As dangling bond backed by one each of As, Ga and In, with a SH group added, near the interface of Al2O3 on As-terminated In0.5Ga0.5As(001), 0.9 Å deep in In0.5Ga0.5As, interface 1, top As-terminated In0.5Ga0.5As(001)/Al2O3 interface
functional: HSE06
remark: one site in one model; the passivant doesn't stay bonded at the defect; the defect moves or rebonds away from this site; this method missed its lab check
isotropic part of the 75As hyperfine tensor at the atom with the largest spin, charge state -1: 217.7 MHz